formula	symmetry	system	method	remark	result
amorphous Al2O3 on bixbyite In2O3(001)	-	added F atom (bonded to 1 Al at 1.73 Å; 1.4 Å into the amorphous Al2O3 from the interface) at an O vacancy with added F (charge +1; 1.4 Å into the amorphous Al2O3 from the interface) in a stack	PBEsol ΔSCF on HSE06 geometries	atoms' shifts narrowly missed their lab check; one small model of the interface	core-level F 1s binding energy (from the valence band maximum of bixbyite In2O3, calibrated to one measured line) 683.54 eV
Bi3SbTe6	R-3m	interstitial Li, an ordered alloy, with the pure elements as reservoirs	HSE06 hybrid DFT	a lower state may be missing; not checked against measurements	defect formation energy E^f for a mid-gap Fermi level -1.35 eV; thermodynamically stable charge state at EF = E_VBM + Eg/2 1 e; ΔEf(q = +1) with the Fermi energy at the VBM -1.71 eV
amorphous InGaZnO4 generated with a cooling rate of 3 K/ps	-	O atom (neighbours Ga at 1.86 Å (which has 4 O), Ga at 1.89 Å (4 O), In at 2.17 Å (4 O); 2.4 Å from the defect) at an O vacancy (charge 0; the missing O was bonded to 2 In and 1 Ga; nearest metals In at 1.4 Å, In at 2.3 Å, Ga at 2.4 Å, In at 3.1 Å and Zn at 3.2 Å)	r2SCAN with a full core hole	such values missed their lab check; a learned potential made the glass	O K-edge NEXAFS onset shift referenced to the same atom without the defect -0.35 eV; shift of the intensity-weighted mean energy of the O K-edge absorption vs. the same atom with the defect absent 0.17 eV
beta-N4Si3	No. 176	Al_Si–Al_Si center, charge -1, spin 1/2, about Cs symmetry, nucleus: Si with 4 N at 1.69 to 1.75 Å, 3.43 Å from the atom with the most spin, mean of 4 alike	HSE06 hybrid DFT	the isotropic part lacks core polarization	²⁹Si a_iso 3.31 MHz; axial component b of the ²⁹Si hyperfine tensor (A∥ = a + 2b) -0.47 MHz
Si	-	Cr_i–In_Si center, charge 0, spin 5/2, about C3v symmetry, nucleus: Cr with 9 Si at 2.50 to 2.81 Å and 1 In at 2.64 Å, part of the defect and with the most spin	HSE06 hybrid DFT	transition-metal guests' couplings missed their lab check; the orbital term is left out, and may be large	A_iso(⁵³Cr) 17.5 MHz; anisotropic hyperfine constant b of ⁵³Cr (A∥ = a + 2b) -0.26 MHz
hexagonal La2O3	-	N_O–Hf_La center, charge -2, on the O site with 4 La at 2.37 to 2.45 Å, atom: N with 1 Hf at 2.02 Å and 4 La at 2.44 to 3.28 Å, part of the defect	HSE06 ΔSCF on r2SCAN geometries	such values missed their lab check	N 1s core-level binding energy shift relative to substitutional N on the O site in charge state -1 0.15 eV
aqueous-phase [Ce(C2H3O2)3(H2O)4]	-	distorted tricapped trigonal prismatic, doublet, ligand bound by 5 carboxyl O; ligand, in any protonation state: acetate	B3LYP-D4/C-PCM with no outer waters	-	oxygen–hydrogen bond length for the most positive hydrogen 0.970 angstrom; ZPE correction 643.5 kJ mol⁻¹; CN_Ce 9
corundum (Al2O3)	-	Cu_i–Zn_Al center, net charge 0 e	r2SCAN meta-GGA	-	q_Bader(Al) for one atom 0.2 Å from the defect center 2.48 e; mean Bader charge per atom for 3 O atoms lying 1.7 Å from the defect center -1.64 e; mean Bader charge per atom for 3 O atoms lying 2.3 Å from the defect center -1.62 e; mean Bader charge per atom for 3 O atoms lying 3.4 Å from the defect center -1.58 e; mean Bader charge per atom for 3 O atoms lying 4.1 Å from the defect center -1.66 e; q_Bader(Al) for one atom 4.7 Å from the defect center 2.51 e
bcc W Σ3 (112)[1-10] coherent twin boundary with H at the boundary	-	interstitial impurity, 2.71 impurity atoms per nm²	LAK + Landauer transport	the same calculation in r2SCAN missed its lab check on pure metals' clean boundaries; may not be converged	change in specific resistance relative to the clean grain boundary -0.020 fΩ m²; ASR (area-specific resistance) 1.08 fΩ m²; mean probability of electron backscattering at the interface 44.2 %; Landauer conductance per unit area 0.4080 ×10¹⁵ S/m²
MgF2(110) surface	-	ligand transfer F* + HCOOH → HCOO* + HF, which hands HCOO to a top Mg atom (originally bonded to 5 F), surface unit cell of 1.58 nm²	RPBE//r2SCAN+rVV10	r2SCAN+rVV10 missed its lab check on barriers; a lower path may exist	activation energy Ea, referenced to the adsorbed state 1.42 eV; TS energy relative to separated reactants 0.54 eV; activation energy of the reverse reaction, measured from the adsorbed products 1.17 eV; overall activation barrier including product desorption (maximum energy increase from any state to a subsequent one) 1.42 eV
amorphous In-Ga-Zn oxide (In:Ga:Zn = 1:2:1)	-	Ga atom (bonded to 4 O; to 5 O without the defect; 2.35 Å from the defect) at an O vacancy (charge +2; the missing O was bonded to 1 In and 2 Ga; nearest metals Ga at 2.1 Å, Ga at 2.3 Å, In at 3.2 Å, In at 3.4 Å and Ga at 3.5 Å)	LAK on r2SCAN geometries	such values missed their lab check; a learned potential made the glass; the structure isn't a minimum in HSE06; includes a lasting rearrangement of the glass	⁷¹Ga quadrupolar coupling constant C_Q 34.4 MHz
monoclinic O2Zr	-	F_i–Y_Zr center, ground-state configuration in each charge state	r2SCAN meta-GGA	not checked against measurements	lowest principal value of the elastic dipole tensor for q = -2, EF = E_VBM (positive = expansive) 8.4 eV; median eigenvalue of Pij for q = -2 and EF = Ev (positive = lattice expansion) 10.5 eV; largest principal elastic dipole component, q = -2, Fermi level referenced to and set at the VBM (positive sign for lattice dilation) 16.6 eV
amorphous Ga-Zn oxide (Ga:Zn = 2:1)	-	Zn atom (neighbours O at 1.93, 1.97 and 2.05 Å; H at 1.63 Å; nearest metal Ga at 2.71 Å; 1.63 Å from the defect) at interstitial H (charge -1; as H on metal; nearest metals Zn at 1.6 Å, Ga at 1.9 Å, Ga at 2.9 Å, Ga at 2.9 Å and Ga at 3.0 Å)	r2SCAN meta-GGA	such values missed their lab check; a learned potential made the glass; usually not the lowest form at this charge	⁶⁷Zn NQCC (C_Q) 25.6 MHz; quadrupolar asymmetry parameter ηQ 0.80
HBr(ads) → Br(ads) + H(ads) on Mo3Si(110) (Si termination) with 7.4 Br nm⁻² preadsorbed	-	1.35 nm² surface supercell	RPBE//rev-vdW-DF2	the layer rearranges into a higher form than its reference, and a lower one may exist	activation barrier relative to the adsorbed reactant 1.53 eV; reverse activation barrier from the separately adsorbed products 1.02 eV; apparent activation energy relative to the gas-phase reactant 1.59 eV
Al7BN8	No. 8	point defect Ce_Al, atomically ordered alloy, substitution at the 4b Wyckoff site, 4 neighbouring N atoms, average site–N distance 1.90 Å	r2SCAN meta-GGA	-	cerium Bader net charge at a total defect charge of +2 2.03 e; cerium Bader net charge at a total defect charge of +1 2.03 e; cerium Bader net charge at a total defect charge of 0 1.80 e; cerium Bader net charge at a total defect charge of -1 1.53 e; cerium Bader net charge at a total defect charge of -2 1.49 e
gaseous Ti(CH2tBu)Cl3⁺	-	doublet, cation of: trichloro(neopentyl)titanium	ωB97X-D3(BJ)	the ion is at best metastable	central atom–ligand distance d(Ti–C) 2.261 angstrom; central atom–ligand distance d(Ti–Cl) 2.125 angstrom; smallest ∠(C–Ti–Cl) 100 °; ∠(C–Ti–Cl)_max 111 °; minimum Cl-Ti-Cl angle 111 °; widest Cl–Ti–Cl angle 114 °
monoclinic HfO2	P21/c	Nb on Hf's site next to Sr on Hf's site, charge 0, spin 1/2, about C1 symmetry, nucleus: Nb with 7 O at 1.83 to 2.27 Å, part of the defect, 3.87 Å from the atom with the most spin	DD-PBE0 on HSE06 geometries	transition-metal guests' couplings missed their lab check; this charge is never the stable one	A_iso(⁹³Nb) -0.28 MHz; anisotropic hyperfine constant b of ⁹³Nb (A∥ = a + 2b) 0.23 MHz
aqueous etch step in which water breaks the Si-O bond of the Hf-silicate cluster Si(OH)3-OHf(OH)3 with the aid of H3PO4	-	3 extra explicit H2O, [etchant] = 1 M, associative alternative to the lowest pathway found	ωB97M-V/SMD//B3LYP-D4	this method missed its lab check; the metal has fewer neighbors than in many solids, so may react far more easily than its film; the metal may hold too few waters; forms with a further bridge, which can be much lower, were left out	activation free energy at 25 °C (largest rise from the reactants or any earlier minimum) 86.6 kJ mol⁻¹
the reaction Mo(CH2CHCH2)Cp(CO)2* → Mo(cyclo[CCHCHCHCH])(CH2CHCH2)(CO)2* + H* on Mo(110) precovered with 11.4 O per nm²	-	1.75 nm² cell	rev-vdW-DF2	this method missed its lab check on clean surfaces' barriers; the layer has a lower arrangement that the search missed; the layer rearranges into a higher form than its reference, and a lower one may exist	apparent activation energy relative to the gas-phase reactant 0.30 eV
α-cristobalite SiO2(101) with 4.9 Si-CH3 per nm²	-	etch step (*O)3Si(CH3) + HF(g) + H2O(g) → (*O)2SiF(CH3) + *OH + H2O(g) (HF breaking the Si-O back bond, with H2O as the proton's relay), 1.63 nm² cell	r2SCAN+rVV10	-	Δμ⊥ per cell (outward positive, post-step minus pre-step surface, any gas product gone) -0.01 e Å
non-crystalline In–Ga–Zn oxide with [In]:[Ga]:[Zn] = 2:3:1	-	Ga atom (neighbours O at 1.79, 1.84, 1.88 and 1.89 Å; nearest metal Ga at 2.96 Å; 1.93 Å from the defect) at an O vacancy (charge +2; the missing O was bonded to 1 In and 2 Ga; nearest metals Ga at 1.9 Å, Ga at 2.3 Å, In at 2.5 Å, In at 3.0 Å and Ga at 3.2 Å)	HSE06 ΔSCF on r2SCAN geometries	not checked against measurements; a learned potential made the glass; without the cell's charged background, about 0.2 eV higher per unit of positive charge	core-electron binding energy shift ΔCEBE of Ga 2p from the Ga mean in the defect-free film 0.37 eV
aqueous-phase oxidation of Si(SiH3)2F-SiH3 (a model cluster for silicon) by ClO⁻ at the Si-Si bond	-	3 additional explicit water molecules, 1 M etchant, stepwise oxidation	ωB97M-V/SMD//B3LYP-D4	this method missed its lab check; rough, as its top isn't a saddle; only the oxidant's O transfer was searched, and its Cl transfer may be much faster	electronic part (gas phase) of the Gibbs activation barrier at 25 °C -88.0 kJ mol⁻¹; ΔΔG‡_solv (continuum model, 25 °C) 53.9 kJ mol⁻¹; contribution of the zero-point energy change to the free energy of activation at 25 °C 9.9 kJ mol⁻¹; finite-temperature enthalpy correction to the Gibbs free energy barrier (without ZPVE) at 25 °C -2.6 kJ mol⁻¹; activation entropy term −TΔS‡ at 25 °C 60.4 kJ mol⁻¹
SiClF/HfSi(210) (Si termination, lattice parameters b < c < a)	-	-	rev-vdW-DF2	this method missed its lab check	formation energy ΔEf with respect to gaseous HF, SiH4, HCl and H2 -2.93 eV
aqueous cleavage of the Si-C bond of SiF3-C≡CH (a cluster model of a low-k film, as made or after a plasma) by acid hydrolysis with H3O⁺	-	3 added explicit waters, c(etchant) = 1 mol/L, along the associative path	B3LYP-D4/C-PCM	this method missed its lab check; probably too high, as the hydronium must stay beside the bond	rise in G at 25 °C evaluated between the same two points as the ωB97M-V barrier 127.7 kJ mol⁻¹
AlN (aluminum nitride)	-	Vac_Al–Hf_Al center, charge +1, spin 3/2, about Cs symmetry, nucleus: Al with 4 N at 1.87 to 1.88 Å, 1.87 Å from the atom with the most spin, mean of 2 alike	HSE06 hybrid DFT	the ground state is unsure	²⁷Al nuclear quadrupole coupling constant (NQCC) -2.44 MHz; electric field gradient asymmetry parameter 0.87; atomic spin population (Voronoi partitioning) 0.000 electrons; site-projected net spin of s character (PAW sphere) -0.003 electrons; p-projected spin magnetization within the atom's PAW sphere -0.005 electrons; Nd↑ − Nd↓ in the atom's PAW sphere 0.004 electrons
an O vacancy with added F near the interface of amorphous HfO2 on amorphous In3GaZn2O8	-	0.0 Å into the amorphous HfO2 from interface 2	HSE06 hybrid DFT	one site in one model; includes a wider rearrangement of the stack; a lower structure may be missing; not checked against measurements	binding energy (positive if bound) relative to interstitial F 5.7 Å into the amorphous HfO2, Fermi level at the VBM of amorphous In3GaZn2O8 1.31 eV
substitutional Mg_Ti at the coincidence-site interface of C54-structure TiSi2(001) with 3C-SiC(111) terminated by Si	-	substituting for Ti 3.4 Å from the interface plane, 1 solute per 0.59 nm², 3:7 surface-cell match, 10.7° rotation, SiC strained 1.6% and 1%, a < b < c setting	r2SCAN meta-GGA	not checked against measurements; an idealized interface, with no sites tried inside the SiC	ΔE_seg from a substitutional site in bulk TiSi2 (negative = attractive) -0.63 eV
reaction Ti(C6H6)2* → Ti(C6H6)* + C6H6* on Si-terminated C54-TiSi2(111) precovered with 13.2 H per nm²	-	1.82 nm² surface supercell	rev-vdW-DF2	this method missed its lab check on clean surfaces' barriers; the layer has a lower arrangement that the search missed; the surface itself rearranges; counts from the reactant's rearranged layer; the search may have missed a lower arrangement of the layer; may include a further rebuilding of the surface; any barrier to entering the layer is left out; DFT didn't follow the whole path; the saddle is mainly another motion than the bond's breaking	apparent activation energy relative to the gas-phase reactant -0.12 eV
reaction TiCpCl3* + H* → TiCl3* + CpH* on Si/Ti-terminated Ti5Si3(0001)	-	-	harmonic transition-state theory on RPBE//rev-vdW-DF2	the program warned about an electronic state; a much lower path may exist; DFT didn't follow the whole path	200 °C forward rate constant per site at unit coverages, log10(k/s⁻¹) -15.8; 300 °C forward rate constant per site at unit coverages, log10(k/s⁻¹) -10.7; 400 °C forward rate constant per site at unit coverages, log10(k/s⁻¹) -7.0; log10(k_rev/s⁻¹) at 300 °C, per site at unit coverages -10.0
bare Cu(111)	-	N atom (bonded to 2 C and Ti; N-C 1.45 to 1.46 Å, N-Ti 1.91 Å) of intact adsorbed Ti(NMe2)4, coverage 0.67 per nm²	r2SCAN ΔSCF on r2SCAN+rVV10 geometries	not checked against measurements	N 1s BE shift vs. N bonded to 2 C and Ti in Ti(NMe2)4(g) (adsorbate-free surface WF added) 0.18 eV; initial-state part of the N 1s shift (relative to N bonded to 2 C and Ti in gaseous Ti(NMe2)4, after adding the adsorbate-free surface's work function) 2.31 eV; final-state (screening) part of the N 1s shift (relative to N bonded to 2 C and Ti in gaseous Ti(NMe2)4, after adding the adsorbate-free surface's work function) -2.13 eV
rutile GeO2	P42/mnm	Al on Ge's site next to Ga on Ge's site, charge 0, spin 1, about Cs symmetry, nucleus: Ga with 6 O at 1.87 to 2.06 Å, part of the defect, 2.06 Å from the atom with the most spin	r2SCAN on HSE06 geometries	-	⁶⁹Ga quadrupole coupling constant 16.4 MHz; atomic spin population (Voronoi partitioning) -0.011 electrons
HfZrO4	Pc	Al on Hf's site next to interstitial H, polar orthorhombic phase, Hf and Zr in alternate (001) planes, charge -1, spin 1/2, about C1 symmetry, nucleus: Zr with 7 O at 2.06 to 2.48 Å, with the most spin	r2SCAN on HSE06 geometries	hardly checked against measurements for such a metal; this charge is never the stable one; the orbital term is left out, and may be large; the isotropic part lacks core polarization; in a test radical the isotropic part was over 25% off the all-electron value	⁹¹Zr anisotropic hyperfine coupling constant b (A∥ = a + 2b) -14.0 MHz